Computed values

Task: estimate the r2SCAN with semicore states result for a Ga atom (bonded to 5 O at 1.86 to 1.96 Å) in InGaZnO₄ in the amorphous phase (no defects, quench #6) (remark: such values missed their lab check; a learned potential made the glass).
Answer: ⁷¹Ga QCC (C_Q) 12.0 MHz